Calculations on a Si dangling bond (backed by three Si, a model of the Pb1 centre) with As in place of the Si near the interface of Si₄O₅N₂ on a Si(001) substrate (Si side of interface 2, d = 1.1 Å) with HSE (remark: one site in one model) yield a net magnetic moment (spin only) in charge state +1 of 1 Bohr magnetons, a distance from the As atom to its nearest bonded neighbor, Si, in the +1 charge state of 2.347 Å, a partial charge of the arsenic atom from intrinsic atomic orbitals, charge state +1 of -0.06 e and a largest atomic Hirshfeld spin population, on As, charge state +1 of 0.64 Bohr magnetons.
Calculations on the reaction Ru(cyclo[C(CHCH3)CHCHCHCH])(dmpd)* → Ru(dmpd)* + cyclo[C(CHCH3)CHCHCHCH]* on Ru(0001) (dmpd: 2,4-dimethylpentadienyl) with rev-vdW-DF2 yield an abs(ν_imag) at the TS, rigid slab of 50 cm-1, a q_Bader(ads) at the TS of -0.76 e and a ZPE difference between transition state and initial state of 0.03 eV.
With harmonic transition-state theory on optB88-vdW//rev-vdW-DF2, we obtain for the surface reaction cyclo[CH₂CH₂CH₂CH₂CHCH](ads) → cyclo[CH₂CH₂CH₂CHCHCH](ads) + H(ads) on Ir(100) (remark: the same calculation in rev-vdW-DF2 missed its lab check on barriers) a decadic logarithm of the forward rate coefficient in s⁻¹ at 200 °C of 10.1, a decadic logarithm of the forward rate coefficient in s⁻¹ at 300 °C of 10.6, a decadic logarithm of the forward rate coefficient in s⁻¹ at 400 °C of 10.9, a 300 °C reverse rate constant per site at unit coverages, log10(k/s⁻¹) of 5.6 and a reactive sticking coefficient at 300 °C (log10) of 0.0.
Calculations on Li on Ga's site in wurtzite GaN (P63mc) (charge -2, C3v symmetry, local vibrational mode: the 4th highest of 7, in a phonon gap) with r²SCAN yield a fraction of the mode's kinetic energy localized on the defect's Li atom of 0.43, a proportion of the vibrational mode's kinetic energy carried by an N neighbour 2.02 Å away from the Li of the defect (greatest share of 3 such neighbours) of 0.17, a kinetic energy distribution (KED) fraction for the 2nd most contributing of 3 N atoms located 2.02 Å from the defect Li of 0.10, a fraction of the mode's kinetic energy on an N atom 2.02 Å from the defect's Li (3rd largest fraction among 3 such atoms) of 0.09, a squared amplitude of the normalised mass-weighted eigenvector on one N atom at a distance of 2.03 Å from the defect Li of 0.07 and an inclination to the c axis of the motion of the lithium atom in the defect of 11 degrees.
With HSE06-D3(BJ)//r2SCAN+rVV10, we obtain for the reaction MgCl2(THF)* + 2 H* (on O) → Mg vacancy holding 2 H + MgCl2(THF)(g) at a top Mg atom (originally bonded to 5 O) on clean MgO(100) slab (1.41 nm² supercell) (remark: not checked against measurements; a state may be metastable) an E_des of the etch product of 3.72 eV.
Calculations on V_O defect in amorphous Ga-Sn-Zn oxide, Ga/Sn/Zn = 1/2/4 with DD-PBE0 (remark: a learned potential made the glass; not checked against measurements; some of its traps are shallow in r2SCAN, and may ionise in a larger cell) yield a standard deviation among sites of the thermodynamic charge transition level (+2/0) of 0.55 eV, a site-to-site variation (standard deviation) of the +2/0 level, after any energetically favourable hop at each charge of 0.43 eV and a site-to-site standard deviation of the ε(+2/0) charge-transition level, both charge states at the same site of 0.30 eV.
Calculations on the gas-phase reaction Hf(N(CH3)2)3Cp + cyclo[NHSiH2NHSiH2] → Hf(NHSiH2NHSiH2N(CH3)2)(N(CH3)2)2Cp (second reactant: a molecular model of a silazane ring of two Si; surface modeled: silicon nitride) with ωB97M-V//ωB97X-D3(BJ) (remark: not checked against measurements; a structure keeps a stray imaginary mode) yield an enthalpy of reaction at 298 K of -128.9 kJ mol⁻¹, a reaction free energy ΔG at 100 °C and 1 bar of -57.9 kJ mol⁻¹, a reaction free energy ΔG at 200 °C and 1 bar of -38.3 kJ mol⁻¹, a reaction free energy ΔG at 300 °C and 1 bar of -18.8 kJ mol⁻¹ and a reaction free energy ΔG at 400 °C and 1 bar of 0.6 kJ mol⁻¹.
Calculations on Hf diffusion via vacancies in Ru₂Al₃ (I4/mmm) (Hf substituting for Ru together with an Ru vacancy as the initial state, whose lowest-energy solute-vacancy complex places Hf on an Al site) with RPBE on r2SCAN geometries (remark: not checked against measurements; the host rearranges differently round the pair and the lone vacancy) yield a vacancy–solute binding energy, positive for attraction of 0.24 eV.